AgBO2 in C2/c was studied in r2SCAN+rVV10, where its energy separation between the two highest valence bands equals 0.65 eV.